Simulation summary

hafnium tantalum nitride Hf3TaN4 [Pmm2] by MACE-MPA-0 (machine-learned potential) => volume 11.4 Å^3/atom
MgZnSn2As4 [I-4], +2% biaxial strain in the (100) plane by PBEsol (remark: without LO-TO splitting) => ω_max(Γ) 296 cm⁻¹
B1 Se1 Ti1 Zr1 [R3m] by AM05 => density of states within about 0.2 eV of the Fermi energy 0.494 states/eV per atom, mean magnitude of the group velocity on the Fermi surface 3.631 10⁵ m/s
Al2B4As3P3 [Cm] by MS-PBEl (remark: doubtful: it includes the strain energy of another functional's geometry) => ΔH_mix relative to AlB2As3 (P3m1) and AlB2P3 (P3m1) 8.495 meV atom⁻¹
N1 Nb1 S1 [Immm] by PBEsol+DMFT => long-time d-shell moment in the paramagnet (maximum over sites) 0.075 μ_B, largest instantaneous d-shell magnetic moment 1.578 μ_B, quasiparticle mass enhancement 1.085
ordered In0.2Ga0.6Al0.2N [R3m] by SevenNet-l3i5 (machine-learned potential) => K0 161 GPa
Ag1 O3 Se1 [P21/m] by HISS => lowest zone-center optical phonon frequency (negative if imaginary) -48.74 cm⁻¹
BaSrCdAs2 [Cmc21], -3% biaxial strain in the (001) plane by LDA => calculated bandgap energy 0.41 eV
Sr2SnPbSi [Pm] by r2SCAN (remark: without LO-TO splitting) => ω_max(Γ) 283 cm⁻¹
intermetallic PdAuIn2 [Fm-3m] by HSE06 (remark: doubtful: it includes the strain energy of another functional's geometry) => enthalpy of formation -0.41 eV atom⁻¹
Ba2ZnSeO6 [Fm-3m], -1.2% biaxial strain in the (001) plane by r2SCAN+D3(BJ) => volume 12.5 Å^3/atom
ordered In0.75Al0.25As [Amm2] by LDA => calculated bandgap energy 0.00 eV
Pt2AgAu [P2/m], +2% biaxial strain in the (001) plane by r2SCAN => density of states within about 0.2 eV of the Fermi energy 0.505 states/eV per atom, mean magnitude of the group velocity on the Fermi surface 5.960 10⁵ m/s, mean biaxial stress (tension positive) 5.524 GPa
intermetallic Pd2CuSn4 [R-3m], +1.6% biaxial strain parallel to (10-10) by HSE06 => volume 21.1 Å^3/atom
ordered K1.5Na0.5HOCl [Pm] by HSE06 (remark: doubtful: it includes the strain energy of another functional's geometry) => enthalpy of formation -1.62 eV atom⁻¹
strontium lutetium iron oxide Sr2LuFeO6 [Fm-3m] by HSE06 (remark: not the ground state) => largest atomic spin magnetic moment 2.740 μ_B
H1 O2 Pb1 V1 [P4/mmm] by HSE06 (remark: not the ground state) => single-crystal elastic constant C44 65.02 GPa, largest atomic spin magnetic moment 1.532 μ_B, Poisson's ratio (Hill) 0.264, polycrystalline longitudinal sound velocity 5.518 km s⁻¹, isotropic aggregate VS 3.124 km s⁻¹, θD^el 455.2 K
A15 V3Al by PET-OMat-S (machine-learned potential) => lowest zone-center optical phonon frequency (negative if imaginary) 96.53 cm⁻¹
As1 Be2 P1 Ra1 [Cmcm] by r2SCAN => harmonic mean of the directional hole effective masses 0.247 m₀, highest Γ-point phonon frequency of the simulation cell 550.8 cm⁻¹, ΔH_mix relative to RaBe2P2 (I4/mmm) and RaBe2As2 (I4/mmm) 0.793 meV atom⁻¹
potassium lutetium indium bromide KLuIn2Br6 [R3] by r2SCAN (remark: doubtful) => harmonic mean of the directional hole effective masses 3.645 m₀
ordered Mg0.5Cd0.5S [I-42d] by r2SCAN => calculated Eg^dir 2.707 eV
potassium titanium oxide KTiO3 [C2/m] by HSEsol+SOC => volume 11.9 Å^3/atom
calcium zirconium fluoride CaZrF6 [Cmme] by r2SCAN => static dielectric constant κ 11.1
Al1 B1 In2 P4 [Amm2] by r2SCAN => volume 20.5 Å^3/atom